DFT results

| Crystal | Symmetry | Functional | Calculated band gap [eV] |
|---|---|---|---|
| MgHfPd₂Sb₂ | I-42d | r2SCAN | 0.33 |